Compound & Case & Method & Remark & Result \\
\hline
low-density a-InGaZnO$_{4}$ (ρ = 5.53 g/cm³) & O atom (bonded to 2 In and 2 Zn; 2.68 Å from the defect) at interstitial H (charge -1; as H on metal; nearest metals Zn at 1.7 Å, In at 1.9 Å, Zn at 2.9 Å, In at 2.9 Å and In at 3.4 Å) & HSE06 on r2SCAN geometries & such values missed their lab check; a learned potential made the glass; usually not the lowest form at this charge & quadrupole coupling C_Q of ¹⁷O 1.80 MHz \\
a-InGaZnO (In:Ga:Zn = 1:1:2) & O atom (bonded to 1 In and 2 Ga; 3.38 Å from the defect) at interstitial H (charge +1; as a hydroxyl; nearest metals Ga at 2.3 Å, Zn at 2.4 Å, Ga at 2.7 Å, Zn at 2.9 Å and Ga at 3.6 Å) & HSE06 on r2SCAN geometries & such values missed their lab check; a learned potential made the glass & quadrupole coupling C_Q of ¹⁷O 6.12 MHz \\
a-InGaZnO (In:Ga:Zn = 3:1:2) & O atom (bonded to 2 In, 1 Ga and 1 Zn; 4.00 Å from the defect) at interstitial H (charge +1; as a hydroxyl; nearest metals In at 2.6 Å, In at 2.7 Å, In at 2.7 Å, Zn at 2.9 Å and Ga at 3.0 Å) & r2SCAN & such values missed their lab check; a learned potential made the glass; the structure isn't a minimum in HSE06 & quadrupole coupling C_Q of ¹⁷O -2.02 MHz; field-gradient asymmetry η 0.59 \\
a-InGaZnO (In:Ga:Zn = 1:1:4) & O atom (bonded to 1 In and 3 Zn; 3.84 Å from the defect) at an O vacancy holding one H (charge +1; as H on metal; the missing O was bonded to 1 In and 3 Zn; nearest metals Zn at 1.9 Å, Zn at 1.9 Å, Zn at 1.9 Å, In at 2.4 Å and Zn at 3.4 Å) & r2SCAN & such values missed their lab check; a learned potential made the glass & quadrupole coupling C_Q of ¹⁷O -2.24 MHz; field-gradient asymmetry η 0.66 \\
non-crystalline In-Ga oxide of metal composition In:Ga = 3:1 & O atom (bonded to 3 In; 3.62 Å from the defect) at interstitial H (charge +1; as a hydroxyl; nearest metals In at 2.8 Å, Ga at 2.9 Å, In at 2.9 Å, In at 3.1 Å and In at 3.1 Å) & LAK on r2SCAN geometries & such values missed their lab check; a learned potential made the glass; includes a lasting rearrangement of the glass & quadrupole coupling C_Q of ¹⁷O 4.45 MHz \\
a-InGaZnO (In:Ga:Zn = 2:1:2) & O atom (bonded to 2 In and 2 Zn; 3.56 Å from the defect) at an O vacancy holding two H (charge 0; as two H on metals; the missing O was bonded to 2 In, 1 Ga and 1 Zn; nearest metals Zn at 1.9 Å, In at 2.2 Å, Ga at 2.3 Å, In at 2.6 Å and Zn at 3.1 Å) & LAK on r2SCAN geometries & such values missed their lab check; a learned potential made the glass; includes a lasting rearrangement of the glass & quadrupole coupling C_Q of ¹⁷O -0.93 MHz \\
amorphous Ga-Zn oxide (Ga:Zn = 5:1) & O atom (bonded to 2 Ga and 1 Zn at 1.79 to 2.13 Å), defect-free, quenched sample 2 & LAK on r2SCAN geometries & such values missed their lab check; a learned potential made the glass & quadrupole coupling C_Q of ¹⁷O -4.76 MHz \\
non-crystalline In-Zn oxide of metal composition In:Zn = 1:3 & O atom (bonded to 1 In and 3 Zn; 2.81 Å from the defect) at interstitial H (charge -1; as H on metal; nearest metals Zn at 1.7 Å, Zn at 1.8 Å, In at 2.7 Å, Zn at 2.7 Å and Zn at 2.9 Å) & r2SCAN & such values missed their lab check; a learned potential made the glass; usually not the lowest form at this charge & quadrupole coupling C_Q of ¹⁷O 1.63 MHz; field-gradient asymmetry η 0.13 \\
a-InGaZnO (In:Ga:Zn = 2:1:1) & O atom (bonded to 1 In, 1 Ga and 1 Zn; 3.31 Å from the defect) at an O vacancy (charge 0; the missing O was bonded to 3 In and 1 Zn; nearest metals Zn at 1.8 Å, In at 1.9 Å, In at 2.1 Å, In at 2.2 Å and In at 3.6 Å) & r2SCAN & such values missed their lab check; a learned potential made the glass; includes a lasting rearrangement of the glass & quadrupole coupling C_Q of ¹⁷O 4.43 MHz; field-gradient asymmetry η 0.62 \\
amorphous In-Ga-Zn oxide (In:Ga:Zn = 10:1:1) & O atom (bonded to 4 In at 2.11 to 2.24 Å), defect-free, quenched sample 2 & LAK on r2SCAN geometries & such values missed their lab check; a learned potential made the glass & quadrupole coupling C_Q of ¹⁷O 1.46 MHz \\